Si(100)-(2×1) passivated with one H per dimer atom (two per dimer), etch step (*Si)2(*SiH)SiH + HF(g) → (*Si)2(*SiH)SiF + H2(g) (HF replacing H), A = 1.18 nm² per surface cell / HSE06-D3(BJ)//r²SCAN+rVV10 (remark: r2SCAN+rVV10 missed its lab check on barriers) / activation barrier (from the adsorbed state) 1.45 eV / transition-state energy (relative to the separated reactants) 1.26 eV / reverse barrier (from the adsorbed products) 2.17 eV / overall barrier (largest rise from any state to a later one, desorption included) 1.45 eV
amorphous SiO2 with 4.1 F per nm², etch step (*O)2SiF2 + FNO(g) → (*O)SiF3 + *ONO (FNO breaking the Si-O back bond), at the Si that starts bonded to F at 1.56, F at 1.58, O at 1.60 and O at 1.61 Å, whose 1.61 Å bond breaks, 1.45 nm² cell / r²SCAN+rVV10 (remark: this method missed its lab check on barriers; a lower path may exist; one patch of a glass that a learned potential made; one site of one small amorphous model; the surface is metastable, as it has a lower form) / activation barrier (from the adsorbed state) 0.36 eV / transition-state energy (relative to the separated reactants) 0.00 eV / reverse barrier 0.18 eV / overall barrier (largest rise from any state to a later one) 0.36 eV